α-cristobalite SiO<sub>2</sub>(101) surface with 4.9 single silanol groups per nm², band of the C-H stretch of CH2 bonded to two C (mixed with the symmetric C-H stretch of CH2 bonded to two C; one mode per cell) at the reacting site after the step O-H* + Ir(MeCp)(chd) → O-Ir(chd)* + MeCpH (chd = 1,3-cyclohexadiene), A<sub>cell</sub> = 1.6 nm²; r2SCAN+rVV10 (remark: such values missed their lab check in r2SCAN+rVV10; the product may have lower forms); ν̃_harm 3013 cm-1; anharmonicity-corrected wavenumber (Morse model) 2882 cm-1; harmonic wavenumber ν̃ of the deuterated analogue (D instead of H) 2197 cm-1